4H-SiC crystal grown in hydrogen (10^−1 bar, 1600 °C, anion share 1) with Al incorporated at 10^19.2 cm⁻³ and then heat-treated at 1200 °C / HSE06 defect energies in mass action (remark: hydrogen from H2 or its compound with the anion, whichever gives it the lower chemical potential; in holes, at the solubility limit) / log10 of the doping limit per cm³ 18.28
diamond (C) synthesized at 1700 °C with boron doping at a level of 10^19.5 cm⁻³ / HSE06 (33% exact exchange in cubic BN) defect energies in mass action (remark: in holes, at the solubility limit) / log10 of the doping limit per cm³ 18.43